First-principles data

According to r2SCAN+rVV10, La₂GeSe (P4/mmm) (remark: metallic, and in good metals electrons carry most of the heat) has a ratio of bulk modulus to shear modulus of 1.75, a P-wave velocity VP of 4.39 km s⁻¹, a transverse sound velocity of 2.50 km s⁻¹, a Debye velocity of 2.78 km s⁻¹, a T_Debye of 269 K and a minimum lattice thermal conductivity of 0.55 W/m·K. At the r²SCAN level, SrGa₂Al₂ (I4/mmm) shows a real dielectric function ε1(633 nm) of -0.63 and an ε2 at 633 nm of 24. At the r²SCAN level, NdRu₂P₂ (I4/mmm) shows a ρλ product along the least favorable axis of 18.7 ×10⁻¹⁶ Ω m². According to r²SCAN, Ni2TeS (I-42d) has a calculated Eg of 0.0 eV. According to r²SCAN, Heusler ScPd₂Sn (Fm-3m) has an average volume of scandium atoms by Bader partitioning of 10.5 Å³, an average volume of palladium atoms by Bader partitioning of 20.0 Å³ and an average volume of tin atoms by Bader partitioning of 19.4 Å³. According to r²SCAN, La2O2(O2) (C2/m) has a stiffness coefficient c44 of 52.2 GPa, a stiffness coefficient c55 of 69.9 GPa, a stiffness coefficient c66 of 57.9 GPa, a stiffness coefficient c15 of 2.9 GPa, a stiffness coefficient c25 of 4.3 GPa and a stiffness coefficient c35 of 22.3 GPa. According to HSE, K₂NaAgF₄ (P2/m) has a calculated minimum direct band gap of 4.64 eV and a calculated Eg^SOC of 4.47 eV. According to r²SCAN, Ta₂FeCo₃ (R-3m) has a mean interband ε″ (800–2500 nm) of 56. According to r²SCAN, V₂Co₉Zn (P4/mmm) has a calculated Eg of 0.0 eV. According to HSE, Na2Fe3Cl8 (R-3) has a largest magnitude of the magnetisation integrated over one Fe-centred atomic sphere of 3.62 μB. According to r2SCAN+rVV10, Fr₂RbAt₃ (P-3m1) has a CBM effective mass of 0.28 m₀. According to r²SCAN, Ca₂Ni₃Zn₂ (C2/m) has a first-neighbor distance r(Ni–Ni) of 2.39 Å, a minimum Ni–Zn interatomic distance of 2.50 Å and a minimum Ca–Ni interatomic distance of 2.83 Å. According to r2SCAN+rVV10, Ca11GaSb9 (Iba2) has an energy separation between the two highest valence bands of 0.00 eV. According to r²SCAN, Ca₆MgZn₂ (Immm) has a calcium 3d density of states at the Fermi energy per eV per calcium atom of 0.85 and a zinc 3d density of states at the Fermi energy per eV per zinc atom of 0.005. At the r²SCAN level, In₁₁S₁₆ (P-4m2) shows an atomic volume of 24 Å^3/atom. According to r²SCAN, calcium copper arsenate hydroxide (CaCu(AsO₄)(OH)) (P2₁2₁2₁) has a stiffness coefficient c44 of 40.5 GPa, a stiffness coefficient c55 of 41.4 GPa and a stiffness coefficient c66 of 47.6 GPa. At the r²SCAN level, Zr3Co2Cu3 (P-62m) (remark: metallic, and in good metals electrons carry most of the heat) shows a ratio of bulk modulus to shear modulus of 2.59, a P-wave velocity VP of 5.06 km s⁻¹, a transverse sound velocity of 2.56 km s⁻¹, a Debye velocity of 2.87 km s⁻¹, a T_Debye of 341 K and a minimum lattice thermal conductivity of 0.90 W/m·K. According to r2SCAN+U, MgFeInO₄ (Imma) has a main component Vzz of the EFG tensor at In of -2.28 ×10²¹ V/m², an electric field gradient asymmetry η at the indium nucleus of 0.33, a magnitude of CQ(In) of 42.7 MHz and a highest nuclear quadrupole resonance frequency of indium of 7.05 MHz. According to r²SCAN, Mn₃Au₄ (I4/mmm) has a minimum Mn–Au interatomic distance of 2.71 Å. At the r²SCAN level, Sc4Rh2Pd (R-3m) shows a reflectance dip wavelength of 410 nm and a R_min at the reflectivity dip of 35 %. According to r²SCAN, FePt₄ (R-3m) has an imaginary part of the dielectric constant due to interband transitions at 3 eV of 14 and an imaginary part of the dielectric constant due to interband transitions at 5 eV of 5.3. According to r²SCAN, RaSnO3 (Pm-3m) has a r2SCAN gap without SOC of 1.11 eV. According to r²SCAN, Mg₃Cu₄Ga₂ (C2/m) has an atomic volume of 16 Å^3/atom. According to r2SCAN+U, CsNiPO₄·6H₂O (F-43m) has an effective density of states at the valence band edge at 300 K of 1.4e+21 cm⁻³, a splitting between the top valence band and the next same-spin band of 0.04 eV and an energy separation between the spin-up and spin-down valence-band maxima of 0.10 eV.